[HSE06] Hg4Zn6SeSTe8 (Cm) (remark: doubtful: it includes the strain energy of another functional's geometry): enthalpy of mixing ΔH_mix from the R3m end members Hg2Zn3SeTe4 and Hg2Zn3STe4 = -0.088 meV/atom